Within r2SCAN+rVV10, Pnnm PtO2(110) on C2/m In2Si2O7(010) is found to have a work of separation of 1.07 J m-2, a minimum atom–atom distance between film and substrate of 1.96 Å and an interface dipole potential step ΔV of 1.71 eV.
the hexagonal WSe2(0001)/hexagonal MoSe2(0001) interface was studied in r2SCAN+rVV10, where its work of separation equals 0.39 J m-2, its minimum atom–atom distance between film and substrate equals 3.75 Å and its interface dipole potential step ΔV equals -0.10 eV.
Within r2SCAN+rVV10, Al3Sc(111) bonded to TaN-terminated ε-Fe2N-structured Ta2N(10−11) (remark: this method failed its lab check) is found to have a work of separation of 2.51 J m-2, a min(W_sep, 2γ_metal) of 2.51 J m-2 and a Young–Dupré contact angle of 48 degrees.
the body-centered tetragonal In(001)/orthorhombic NbB(010) interface was studied in r2SCAN+rVV10, where its work of separation equals 3.49 J m-2, its minimum atom–atom distance between film and substrate equals 2.83 Å and its work function of In minus that of NbB equals -0.20 eV.
Within r2SCAN+rVV10, the orthorhombic PtSi(101)/tetragonal AgAlSe2(110) interface (remark: this method failed a lab check: work of separation) is found to have a work of separation of 1.28 J m-2.
the tetragonal AlGaAs2(100) [zincblende (110)]/tetragonal InGaP2(112) [zincblende (110)] interface, fit 3 was studied in r2SCAN+rVV10, where its work of separation equals 1.97 J m-2, its d_min across the interface equals 2.36 Å and its interfacial dipole shift equals -0.02 eV.
Within r2SCAN+rVV10, Pnma NiGe(011) on P6/mmm LaCu2(10-11) is found to have a work of separation of 2.89 J m-2, a minimum atom–atom distance between film and substrate of 2.38 Å and a work function of NiGe minus that of LaCu2 of 1.71 eV.
the orthorhombic PtO2(100)/cubic RuSi(100) interface was studied in r2SCAN+rVV10, where its work of separation equals 3.07 J m-2, its minimum atom–atom distance between film and substrate equals 1.70 Å and its interface dipole potential step ΔV equals 2.22 eV.